According to r²SCAN+D3(BJ), ordered Mg0.4Zn0.6S0.8Se0.2 (I-4m2) has a harmonic mean of the directional hole effective masses of 0.528 m₀.

At the PET-OMat-S (machine-learned potential) level, Y2Ni6Al3Tl (C2/m) shows a Voigt–Reuss–Hill shear modulus of 56.83 GPa, an E_Hill of 146.8 GPa, a max. Γ phonon freq. (computed cell) of 408.6 cm-1, an energy of mixing ΔE_mix (reference states: YNi3Al2 and YNi3Tl2, both in space group Cmmm) of 3.533 meV/atom, a Poisson's ratio (Hill) of 0.291 and a polycrystalline P-wave velocity of 5.181 km/s.

At the PBEsol level, MgSc4Ag5 (P4/mmm) shows a K_0 of 86 GPa.

At the r2SCAN level, the ScIn2N3 (11-20) surface (P3m1) (d_slab = 7.0 Å) shows an electron affinity χ of 3.59 eV.